compound, system, method, remark, total ionisation cross section σ_ion for 70 eV electrons [Å²], total ionisation cross section σ_ion for 100 eV electrons [Å²], total ionisation cross section σ_ion for 200 eV electrons [Å²], total ionisation cross section σ_ion for 500 eV electrons [Å²], total ionisation cross section σ_ion for 1000 eV electrons [Å²]
gaseous dmae, name: 2-dimethylaminoethoxyl radical, binary-encounter-Bethe (BEB) theory on G0W0 levels//ωB97X-D3(BJ), not checked against measurements, 15.6, 15.3, 12.4, 7.35, 4.47
gaseous WBr5, name: tungsten pentabromide, binary-encounter-Bethe (BEB) theory on G0W0 levels//ωB97X-D3(BJ), not checked against measurements, 26.7, 24.9, 18.6, 10.4, 6.21